First-principles data

Ir substituting for Rh in CuRhSiS4 (Imma) (1 in 4) was studied in r2SCAN+rVV10, where its substitution energy equals 0.30 eV. Co replacing In in NaCl-type indium(III) arsenide (1 out of 27) was studied in HSE (remark: doubtful: it includes the strain energy of another functional's geometry), where its substitution energy equals 0.99 eV. Zn replacing Hg (next to 2 Se and 2 Te) in Cd3Hg2Se4Te (#1) (1 out of 6) was studied in HSE (remark: doubtful: it includes the strain energy of another functional's geometry), where its substitution energy equals -0.91 eV. Within r2SCAN+D3(BJ)-ATM, Ir replacing In in epsilon-indium sulphide (1 out of 12) is found to have a substitution energy of 1.09 eV.